Task: estimate the DFT-PBEsol result for a substitutional W impurity at the Ca site in infinite-layer CaCuO2 (1 of 8 replaced).
Answer: substitution energy 3.71 eV

Q: What does DFT-PBEsol give for a substitutional Ni impurity at the Au site in tetragonal Ce-Au-Zn compound CeAu4Zn2 (I4/mmm, no. 139) (1 of 16 replaced)?
A: The substitution energy is 0.31 eV.

Q: What does SOGGA give for a substitutional Zn impurity at the Al site in tetragonal Pd-Au-Al compound Pd2Au2Al (I4/mmm, no. 139) (1 of 5 replaced)?
A: The substitution energy is 0.82 eV.

Q: What does r²SCAN+D3(BJ) give for a substitutional N impurity at the O site (site 1 of 4) in orthorhombic barium ruthenium oxide Ba4Ru3O10 (Cmce, no. 64) (1 of 20 replaced) (remark: doubtful: it includes the strain energy of another functional's geometry)?
A: The substitution energy is 2.49 eV.